{"formula": "missing N atom near the interface of an Al₂O₃ film on Al₀.₂₅Ga₀.₇₅N(0001)", "case": "1.5 Å into the Al0.25Ga0.75N from interface 1, the Ga face, (0001), of Al0.25Ga0.75N against Al2O3, at a site bonded to 1 Al + 3 Ga", "xc": "HSE", "remark": "one site in one model; one charge is only metastable; this method missed its lab check", "vertical CTL from q = -2 to q = -1 with respect to the Al₀.₂₅Ga₀.₇₅N VBM [eV]": 3.30, "reorganization energy in the final charge state, q = -2 → -1 [eV]": 0.99, "mass-weighted displacement ΔQ between charge states -1 and -2 [amu^½ Å]": 4.0}
{"formula": "reaction Ru(C6H6)(chd)* → Ru(cyclo[CCHCHCHCHCH])(chd)* + H* on Al-terminated RuAl(100)", "case": "chd: 1,3-cyclohexadiene", "xc": "harmonic transition-state theory on rev-vdW-DF2", "remark": "this method missed its lab check on barriers; the barrier may be too low, as DFT didn't follow the whole path", "decadic logarithm of the forward rate coefficient in s⁻¹ at 200 °C": 6.7, "decadic logarithm of the forward rate coefficient in s⁻¹ at 300 °C": 7.6, "decadic logarithm of the forward rate coefficient in s⁻¹ at 400 °C": 8.3, "log10(k_rev/s⁻¹) at 300 °C, per site at unit coverages": -11.0, "log10 of the reactive uptake coefficient per gas-surface collision at T = 300 °C": -4.5}
{"formula": "H/Si₀.₅Ge₀.₅(100)-(2×1) with two H per dimer, one on each atom", "case": "Si atom (in ClH2Si; bonded to 2 H and Cl, and to Si of the surface) of the adsorbed product of the step Si-H* + SiH2Cl2 → Si-SiH2Cl* + HCl, coverage 0.82 per nm²", "xc": "PBEsol ΔSCF on r2SCAN+rVV10 geometries", "remark": "not checked against measurements; one random arrangement of the alloy; the product may have lower forms", "Si 2p3/2 CLS (reference: Si bonded to 2 H and 2 Cl in SiH₂Cl₂ gas) [eV]": -3.24}
{"formula": "Ge(111), with one F on each top Ge atom", "case": "etch step (*Ge)2GeF2 + HF(g) → (*Ge)GeF3 + *GeH (HF breaking the Ge-Ge back bond; once the site has reacted with 1 F2), 1.25 nm² cell", "xc": "HSE06-D3(BJ)//r2SCAN+rVV10", "remark": "an adsorbed atom starts beneath the surface; its k-points omit Γ, so the gap may be too wide; other bonds change too", "computed transition-state bandgap of the thin slab with surface states [eV]": 1.43, "computed energy gap Eg of the thin slab with its surface states after reaction, before product desorption [eV]": 1.84}
{"formula": "TiO₂:Sc (rutile, 2 Sc_Ti + 1 V_O in 8 f.u.)", "case": "lowest arrangement found, (110) film clamped to the lattice of IrO2, space group Imm2, the ideal rutile cell's axes a ≤ b", "xc": "PBEsol on r2SCAN+rVV10 geometries", "remark": "this method missed its lab check; for one orientation of the dopants", "high-frequency dielectric constant along a": 5.74, "ε^∞_bb": 5.74, "high-frequency relative permittivity parallel to the c axis": 6.31}
{"formula": "amorphous Al₂O₃ layer between (001)-oriented TaN electrodes with an additional 4.8 oxygen atoms per square nanometre", "case": "N atom (bonded to 1 Al at 1.83 Å and 4 Ta at 2.13 to 2.16 Å; bonded to the added Al; 1.5 Å into the electrode from the electrode's outer plane) at Al on Ta's site (0.3 Å outside the electrode's outer plane) in a stack", "xc": "LAK ΔSCF on r2SCAN geometries", "remark": "atoms' shifts narrowly missed their lab check; one small model of the interface; the stack has a lower, rebuilt form", "N 1s binding energy relative to the Fermi level, calibrated to one measured line [eV]": 397.09, "N 1s core-level shift relative to the mean binding energy inside the defect-free electrode [eV]": -1.01}
{"formula": "gas-phase DEA reaction GaCl₃(AsH₃) + e⁻ → GaCl₂(AsH₃) + Cl⁻", "xc": "PBE0-D3(BJ)//ωB97X-D3(BJ)", "remark": "not checked against measurements", "reaction threshold energy from thermochemistry at 0 K [eV]": 0.73}
{"formula": "gas-phase dissociative ionization e⁻ + Me2SO → CH3SO⁺ + CH3 + 2 e⁻", "case": "parent molecule: dimethyl sulfoxide", "xc": "ωB97M-V//ωB97X-D3(BJ)", "remark": "not checked against measurements", "reaction threshold energy from thermochemistry at 0 K [eV]": 11.19}
{"formula": "indium gallium zinc oxide InGaZnO₄", "sg": "P2/m", "case": "Pt incorporated on the Ga sublattice, Ga and Zn ordered in rows, charge 0, spin 1/2, about Cs symmetry, nucleus: O with 2 Ga at 1.88 to 2.15 Å and 2 Zn at 1.99 Å, 3.61 Å from the atom with the most spin", "xc": "HSE", "¹⁷O A-tensor eigenvalue of smallest magnitude [MHz]": -7.26, "¹⁷O principal hyperfine coupling constant (middle by magnitude) [MHz]": -7.29, "¹⁷O HFC principal value Aii (greatest in magnitude) [MHz]": -11.3, "core-polarization contribution to the ¹⁷O isotropic hyperfine coupling constant [MHz]": 0.86}
{"formula": "Zn at the Σ17 (530)[001] symmetric tilt grain boundary in bcc Mo", "case": "substituting for Mo, 1.15 solute atoms per nm²", "xc": "r2SCAN + Landauer transport", "remark": "this method missed its lab check on pure metals' clean boundaries; may not be converged", "added area-specific resistance vs. the undoped boundary [fΩ m²]": -0.029, "resistance–area product (RA) [fΩ m²]": 0.832, "1 − T̄ (T̄ = mean electron transmission probability) [%]": 49.9, "area-normalised Landauer conductance, G/A [×10¹⁵ S/m²]": 0.5998}
{"formula": "AlEt3 adsorbed on bare CoSi2(111), ending in a Si-Co-Si trilayer", "case": "coverage 0.91 per nm², reacted: split into AlC2H5 (on Co and Si) and 2 × C2H5 (on Si), 2 Al-C bonds opened", "xc": "rev-vdW-DF2", "remark": "not checked against measurements; counts from the monomer, though the vapour can be largely dimers; other products may be lower", "reactive adsorption energy relative to the gas-phase molecule (negative = exothermic) [eV]": -3.42}
{"formula": "H-elimination step cyclo[C(CH₂CH₃)CH₂CH₂CH₂CH₂]* → cyclo[C(CH₂CH₃)CH₂CH₂CH₂CH]* + H* on an Rh(111) slab", "xc": "harmonic transition-state theory on RPBE//rev-vdW-DF2", "decadic logarithm of the forward rate coefficient in s⁻¹ at 200 °C": 10.5, "decadic logarithm of the forward rate coefficient in s⁻¹ at 300 °C": 10.8, "decadic logarithm of the forward rate coefficient in s⁻¹ at 400 °C": 11.1, "log10(k_rev/s⁻¹) at 300 °C, per site at unit coverages": 8.0}